Simulation summary

r2SCAN predicts that tetragonal W-Co-Ni compound WCo<sub>2</sub>Ni in P4/mmm (-1.2% uniaxial strain along [001]) has an average strain perpendicular to the loading direction of 0.444 %. r2SCAN predicts that hexagonal indium bismuth antimonide (In<sub>2</sub>Bi<sub>3</sub>Sb) in P-6m2 (-1.5% uniaxial strain along [0001]) (remark: doubtful: the k-mesh, or the interpolation on it, may be too coarse) has an average strain perpendicular to the loading direction of 0.286 %. r2SCAN predicts that hcp ruthenium (-0.75% uniaxial strain along [11-20]) has an average strain perpendicular to the loading direction of 0.171 %. r2SCAN gives Co2Ga3 in P-3m1 (-1% uniaxial strain along [0001]) an average strain perpendicular to the loading direction of 0.223 %. r2SCAN predicts that tetragonal iron nickel boride (Fe<sub>2</sub>NiB) in I-4 (+0.5% uniaxial strain along [001]) has an average strain perpendicular to the loading direction of -0.125 %. r2SCAN gives V2Pd3 in I4/mmm (-1.5% uniaxial strain along [110]) an average strain perpendicular to the loading direction of 0.635 %. HSE06 gives tetragonal Mg<sub>2</sub>SnSiN<sub>4</sub> in I-42m (-0.5% uniaxial strain along [001]) an average strain perpendicular to the loading direction of 0.157 %. HSE06 predicts that CdZnTe2 in P-4m2 (+3% uniaxial strain along [110]) has an average strain perpendicular to the loading direction of -1.087 %. HSE06 gives tetragonal AlB<sub>4</sub>N<sub>5</sub> in I-4 (-3% uniaxial strain along [001]) an average strain perpendicular to the loading direction of 0.793 %. r2SCAN gives ZnO in P3m1 (+1.2% uniaxial strain along [11-20]) an average strain perpendicular to the loading direction of -0.472 %. r2SCAN gives γ-Nb<sub>4</sub>N<sub>3</sub> (-0.75% uniaxial strain along [110]) an average strain perpendicular to the loading direction of 0.208 %. r2SCAN gives trigonal In<sub>4</sub>NAs<sub>3</sub> in P3m1 (+1% uniaxial strain along [0001]) an average strain perpendicular to the loading direction of -0.268 %. PBEsol gives tetragonal Hf-Ti-Co-In compound HfTiCoIn in P4mm (+1% uniaxial strain along [110]) an average strain perpendicular to the loading direction of -0.446 %. r2SCAN predicts that hexagonal silica (SiO<sub>2</sub>) in P6<sub>2</sub>22 (-1.6% uniaxial strain along [0001]) has an average strain perpendicular to the loading direction of 0.665 %. r2SCAN predicts that Cr2B in I4/mcm (+2% uniaxial strain along [001]) has an average strain perpendicular to the loading direction of -0.547 %. r2SCAN predicts that tetragonal tantalum molybdenum nitride (TaMoN) in P4/nmm (-2% uniaxial strain along [001]) has an average strain perpendicular to the loading direction of 0.477 %. HSE06 gives MgCdSSe in R3m (+0.75% uniaxial strain along [0001]) an average strain perpendicular to the loading direction of -0.214 %. r2SCAN gives tetragonal ruthenium silicide (Ru<sub>8</sub>Si) in I4/mmm (-2.4% uniaxial strain along [110]) an average strain perpendicular to the loading direction of 0.824 %. HSE06 predicts that ilmenite-type magnesium metagermanate in R-3 (-1% uniaxial strain along [1-100]) has an average strain perpendicular to the loading direction of 0.272 %. PBEsol predicts that hexagonal Rh-Co compound RhCo<sub>3</sub> in P-6m2 (-1% uniaxial strain along [0001]) has an average strain perpendicular to the loading direction of 0.236 %. r2SCAN gives Hf2Zr2N3 in R3m (-0.8% uniaxial strain along [0001]) an average strain perpendicular to the loading direction of 0.203 %. r2SCAN gives PdAg2Cu3Sn6 in P3m1 (+1% uniaxial strain along [0001]) an average strain perpendicular to the loading direction of -0.249 %. r2SCAN predicts that monoclinic mercury bismuth iodide (Hg<sub>3</sub>BiI<sub>3</sub>) in Pm (-4.5% uniaxial strain along [010]) has an average strain perpendicular to the loading direction of 1.955 %. r2SCAN gives tetragonal V-Zn-Ga compound VZnGa<sub>2</sub> in I-4m2 (-1.2% uniaxial strain along [001]) an average strain perpendicular to the loading direction of 0.211 %. r2SCAN predicts that trigonal Nb<sub>2</sub>WSi<sub>3</sub>C<sub>6</sub> in P3m1 (+2% uniaxial strain along [1-100]) has an average strain perpendicular to the loading direction of -0.475 %. r2SCAN predicts that Y5Cu4Ga in P4/mmm (+2.4% uniaxial strain along [001]) has an average strain perpendicular to the loading direction of -0.633 %. HSE06 predicts that orthorhombic NaHCl<sub>2</sub> in Pnnm (+4.5% uniaxial strain along [010]) has an average strain perpendicular to the loading direction of -1.309 %. r2SCAN predicts that rhombohedral VZrCN in R3m (-1% uniaxial strain along [0001]) has an average strain perpendicular to the loading direction of 0.253 %. rev-vdW-DF2 gives rhombohedral graphite (carbon) in R-3m (+1.2% uniaxial strain along [1-100]) an average strain perpendicular to the loading direction of -0.061 %. r2SCAN gives trigonal strontium titanium aluminum oxide (Sr<sub>3</sub>TiAl<sub>2</sub>O<sub>9</sub>) in P-3m1 (+2% uniaxial strain along [0001]) an average strain perpendicular to the loading direction of -0.463 %. r2SCAN predicts that tetragonal La-Cd-In-Al compound LaCdIn<sub>2</sub>Al<sub>4</sub> in P4/mmm (+3% uniaxial strain along [110]) has an average strain perpendicular to the loading direction of -1.073 %. r2SCAN predicts that epsilon-dititanium nitride in P4<sub>2</sub>/mnm (-1.5% uniaxial strain along [001]) has an average strain perpendicular to the loading direction of 0.308 %.